{"formula": "Au adatom on a free-standing 1H-MoSe₂ monolayer with two neighbouring V_Se2 column vacancies, top and bottom Se missing in each", "case": "saddle-point geometry for through-sheet diffusion", "xc": "r2SCAN+rVV10", "distance from the sheet's mid-plane [angstrom]": 0.00, "atoms-in-molecules (AIM) charge on Au [e]": -0.74, "local magnetic moment on the Au atom from Hirshfeld partitioning [μB]": 0.09, "closest Au–Mo distance [angstrom]": 2.45, "deformation energy, E_def, of the 2D sheet [eV]": 2.70}
{"formula": "single N atom on suspended graphene containing a Stone–Wales defect", "case": "in the landing configuration", "xc": "r2SCAN+rVV10", "remark": "bonds of the sheet break open", "distance from the midplane of the sheet [angstrom]": 1.26, "partial charge on N (Bader) [e]": -1.12, "local moment of N in the PAW sphere [μB]": 0.36, "minimum interatomic distance d_min between guest nitrogen and the sheet's carbon [angstrom]": 1.34, "largest sheet-atom displacement [angstrom]": 1.42, "total spin magnetic moment [μB]": 1}
{"formula": "one Ti atom on free-standing pristine monolayer 1H-MoSe2", "case": "at the transition state for passing through", "xc": "r2SCAN+rVV10", "remark": "the saddle is unconfirmed; the highest hop lies on one face, not in the crossing", "distance from the sheet's mid-plane [angstrom]": 2.33, "local magnetic moment on the Ti atom from Hirshfeld partitioning [μB]": 1.01, "total magnetic moment [μB]": 2}
{"formula": "one Ar atom on free-standing graphene with one divacancy (V2)", "case": "TS geometry for crossing the membrane", "xc": "r2SCAN+rVV10", "remark": "bonds of the sheet break open; the top is a crossing of two spin states, not a saddle; the spin crossing may be too high", "distance from the midplane of the sheet [angstrom]": 0.18, "lateral distance from the defect center [angstrom]": 0.05, "partial charge on Ar (Bader) [e]": 0.24, "minimum interatomic distance d_min between guest argon and the sheet's carbon [angstrom]": 2.01, "aperture expansion (mean in-plane nearest-neighbor displacement away from the guest) [angstrom]": 0.27, "largest sheet-atom displacement [angstrom]": 0.99}